DFT results

Crystal; Space group; Case; Theory; Remark; Result
Cs2OsCl5Br; I4mm; I substituting for Br, 1 in 4; r²SCAN+D3(BJ)-ATM; doubtful: the cells may differ in a second way, such as a distortion that only some of them made, so their differences needn't come from the stated change; "density of states within about 0.4 eV of the Fermi energy 0.314 states/eV per atom; spin polarization near the Fermi level -97.45 %"
ordered Ta0.75Nb0.25W; Pmmm; neutral tantalum monovacancy (site 2 of 2), supercell size: 32 atoms; r2SCAN; -; density of states within about 0.4 eV of the Fermi energy 0.764 states/eV per atom
HfSi2; C2/c; antimony atom occupying a silicon lattice site (next to 4 Hf and 4 Si), 1/20 substitution; vdW-DF2; -; density of states within about 0.4 eV of the Fermi energy 0.308 states/eV per atom
VMoSi; P-62m; -; BEEF-vdW; -; density of states within about 0.4 eV of the Fermi energy 0.637 states/eV per atom
ErAuCu4; F-43m; zinc atom occupying a copper lattice site, 25% Zn doping; OFR2; -; "density of states within about 0.4 eV of the Fermi energy 0.923 states/eV per atom; spin polarization near the Fermi level -54.42 %; total spin moment m_s of the cell 2.76 μB; largest atomic spin magnetic moment 2.696 μB"
Zr2B; C2/m; -; HISS; -; density of states within about 0.4 eV of the Fermi energy 0.452 states/eV per atom
Ti7Co3; P6_3mc; -; LDA; -; density of states within about 0.4 eV of the Fermi energy 1.245 states/eV per atom
La2Pt3InGe4; P-4m2; neutral germanium monovacancy (site 1 of 3), supercell size: 30 atoms; r2SCAN; -; density of states within about 0.4 eV of the Fermi energy 0.357 states/eV per atom
Sr2Au3Ga6; P31m; neutral Au interstitial, 33-atom cell; v2-sregTM; -; density of states within about 0.4 eV of the Fermi energy 0.406 states/eV per atom
Nb2WMoSi8; Cmm2; -; HSE06; -; density of states within about 0.4 eV of the Fermi energy 0.215 states/eV per atom
Hf4Zr2C3N3; Pmm2; neutral hafnium monovacancy (site 3 of 4), supercell size: 24 atoms; HSE06; -; density of states within about 0.4 eV of the Fermi energy 0.131 states/eV per atom
Hf5ZrC3N3; Amm2; sulfur atom occupying a nitrogen lattice site (next to 5 Hf and 1 Zr), 16.7% S doping; rMS-RPBEl; -; density of states within about 0.4 eV of the Fermi energy 0.220 states/eV per atom
VNbO4; Pmma; neutral oxygen monovacancy (next to 2 Nb and 1 V), supercell size: 24 atoms; r2SCAN; -; "density of states within about 0.4 eV of the Fermi energy 0.386 states/eV per atom; spin polarization near the Fermi level 49.63 %; total spin moment m_s of the cell 6.031 μB; largest atomic spin magnetic moment 1.258 μB"
Au4Ag4Sn; I4/mmm; neutral silver monovacancy, supercell size: 27 atoms; WC; -; density of states within about 0.4 eV of the Fermi energy 0.283 states/eV per atom
Y6As5S; C2/m; neutral yttrium monovacancy (site 1 of 2), supercell size: 36 atoms; r2SCAN; -; density of states within about 0.4 eV of the Fermi energy 0.130 states/eV per atom
NbPt2; Immm; indium atom occupying a platinum lattice site, 1/18 substitution; r2SCAN; -; density of states within about 0.4 eV of the Fermi energy 0.507 states/eV per atom
HfTi2N3; C2/m; -; MS2; -; density of states within about 0.4 eV of the Fermi energy 0.385 states/eV per atom
HfFe6Ge4Si2; P6/mmm; -; PBEsol; doubtful; "density of states within about 0.4 eV of the Fermi energy 0.899 states/eV per atom; largest atomic spin magnetic moment 1.382 μB"
CaLaN4; C2; neutral lanthanum-on-calcium antisite, supercell size: 24 atoms; r²SCAN+SOC; -; density of states within about 0.4 eV of the Fermi energy 0.455 states/eV per atom
Zr2Ti2VN5; R3m; oxygen atom occupying a nitrogen lattice site (next to 3 V and 3 Zr), 1/20 substitution; r2SCAN; -; density of states within about 0.4 eV of the Fermi energy 0.416 states/eV per atom
FeCo5; P-62m; zinc atom occupying a cobalt lattice site (next to 10 Co and 2 Fe), 1/30 substitution; PBEsol; -; "density of states within about 0.4 eV of the Fermi energy 1.210 states/eV per atom; spin polarization near the Fermi level -33.12 %; largest atomic spin magnetic moment 2.424 μB"
WRh3; P6_3/mmc; chromium atom occupying a rhodium lattice site, 1/18 substitution; r²SCAN+rVV10; -; density of states within about 0.4 eV of the Fermi energy 0.633 states/eV per atom
Ta3Mo4Cr; P4/mmm; -; r2SCAN; -; density of states within about 0.4 eV of the Fermi energy 0.567 states/eV per atom
Mn6Co5Pt; Immm; -; PBEsol; -; "density of states within about 0.4 eV of the Fermi energy 0.787 states/eV per atom; spin polarization near the Fermi level 71.94 %; G_H 106.2 GPa; E_Hill 273.8 GPa; largest atomic spin magnetic moment 2.972 μB; Poisson's ratio from the Hill-averaged bulk and shear moduli 0.289"
TiPt4S3Se7; P3m1; -; HSE06+D3(BJ); doubtful: the average over energy may be far from the value at the Fermi level itself, and can even change the other way; density of states within about 0.4 eV of the Fermi energy 0.110 states/eV per atom
Ti4NiC2; Cmcm; Fe substituting for Ni, 1 in 6; HISS; -; density of states within about 0.4 eV of the Fermi energy 0.321 states/eV per atom
Mg2TiPd9; P4/mmm; tungsten atom occupying a titanium lattice site, 1/4 substitution; PBEsol; -; density of states within about 0.4 eV of the Fermi energy 0.792 states/eV per atom
RuCoGaGe; F-43m; mercury atom occupying a gallium lattice site, 1/8 substitution; AM05; -; density of states within about 0.4 eV of the Fermi energy 0.489 states/eV per atom
MgV4AlC2; P-6m2; thallium atom occupying an aluminum lattice site, 1/4 substitution; r²SCAN+rVV10+SOC; -; density of states within about 0.4 eV of the Fermi energy 0.612 states/eV per atom
Mn3AgN; P-4m2; neutral nitrogen monovacancy, supercell size: 30 atoms; PBEsol; -; "density of states within about 0.4 eV of the Fermi energy 0.878 states/eV per atom; total spin moment m_s of the cell 0.003 μB; largest atomic spin magnetic moment 2.887 μB"
NbWMo2Si8; P4/mmm; neutral niobium monovacancy, supercell size: 48 atoms; PBEsol; -; density of states within about 0.4 eV of the Fermi energy 0.244 states/eV per atom
Sc6MoAs2; P-62m; Lu substituting for Sc (12-fold site), 1 in 18; r2SCAN; -; density of states within about 0.4 eV of the Fermi energy 0.660 states/eV per atom